Calculated properties

Within HSE06-D3(BJ) on r²SCAN+rVV10 geometries, a bilayer of SnSSe (Se-Sn-S from the bottom) on SnS2 midway between AbC AbC and AbC BcA stacking (sites lettered from the bottom, anions in capitals, strained to a common lattice) (remark: not checked against measurements; sensitive to the layer spacing, which this method didn't relax) is found to have an interlayer sliding energy measured from the AbC AbC registry of 30.94 meV per unit cell. monolayer PtSSe on monolayer ZrS2, Se-Pt-S from the bottom, in AbC BcA stacking (registry given bottom first, anions in caps, strained to a shared lattice constant a) was studied in LDA (remark: not checked against measurements), where its interlayer sliding energy measured from the AbC AbC registry equals 38.36 meV per unit cell, its interlayer gap Δz between the interfacial atomic planes equals 2.936 Å, its potential step (top vacuum minus bottom vacuum) equals -533.9 mV, its rigid-layer shear mode frequency equals 13.4 cm-1 and its layer-breathing phonon frequency with the layers treated as rigid equals 34.9 cm-1. Within LDA, a bilayer of HfSSe (Se-Hf-S from the bottom) on HfSSe (S-Hf-Se from the bottom) midway between AbC AbC and AbC BcA stacking (sites lettered from the bottom, anions in capitals) (remark: not checked against measurements) is found to have an interlayer sliding energy measured from the AbC AbC registry of 38.15 meV per unit cell and an interlayer gap Δz between the interfacial atomic planes of 3.069 Å. a parallel bilayer of CdI2-type ZnBr2 on SnS2 in AbC CaB stacking (registry given bottom first, anions in caps, strained to a shared lattice constant a) was studied in LDA (remark: not checked against measurements), where its interlayer sliding energy measured from the AbC AbC registry equals 54.52 meV per unit cell, its interlayer gap Δz between the interfacial atomic planes equals 3.701 Å and its potential step (top vacuum minus bottom vacuum) equals 33.8 mV. Within r²SCAN+rVV10, a bilayer of ZrSSe (S-Zr-Se from the bottom) on SnS2 with its upper layer shifted 5/6 of the cell's long diagonal from AbC CaB stacking (sites lettered from the bottom, anions in capitals, strained to a common lattice, AbC AbC is at 1/3) (remark: not checked against measurements) is found to have an interlayer sliding energy measured from the AbC AbC registry of 51.16 meV per unit cell, an interlayer gap Δz between the interfacial atomic planes of 3.410 Å and a potential step (top vacuum minus bottom vacuum) of -97.9 mV. Within HSE06-D3(BJ) on r²SCAN+rVV10 geometries, a SnSSe/PtSe2 van der Waals bilayer midway between AbC AbC and AbC BcA stacking, upper SnSSe layer with S facing PtSe2, Se facing vacuum and Sn in between (registry given bottom first, anions in caps, strained to a shared lattice constant a) (remark: not checked against measurements; sensitive to the layer spacing, which this method didn't relax) is found to have an interlayer sliding energy measured from the AbC AbC registry of 41.81 meV per unit cell. a parallel bilayer of CdBr2 midway between AbC AbC and AbC BcA stacking (stacking written from the bottom layer up, anion sites capitalized) was studied in LDA (remark: not checked against measurements), where its interlayer sliding energy measured from the AbC AbC registry equals 13.69 meV per unit cell and its interlayer gap Δz between the interfacial atomic planes equals 3.161 Å.